beta-Ge3N4 [P63/m], +2.4% biaxial strain parallel to (0001)
functional: PBEsol
calculated energy gap: 1.4 eV

MgCd2S3 (magnesium cadmium sulfide) [P63mc], +1% biaxial strain parallel to (10-10)
functional: HSE06@PBE
calculated energy gap: 2.4 eV

FeCr2InO4I4, free-standing 2D crystal
functional: PBE
remark: not the ground state
calculated energy gap: 0.0 eV

CrMoN2 (chromium molybdenum nitride) [P-3m1], -1% biaxial strain parallel to (0001)
functional: PBEsol
calculated energy gap: 0.0 eV

InGa2AlO6 (indium gallium aluminum oxide) [R3], under uniaxial strain of -3% in the [1-100] direction
functional: HSE06@PBE
calculated energy gap: 4.0 eV

ZrTi3O8 (zirconium titanium oxide) [Immm], +2% biaxial strain parallel to (001)
functional: HSE06
calculated energy gap: 3.3 eV

AlBN2 [P3m1]
functional: PBEsol
calculated energy gap: 3.9 eV

Hg6SSe2Te3 [P3m1], on the lattice of Cd6SSe2Te3
functional: rev-vdW-DF2
calculated energy gap: 0.0 eV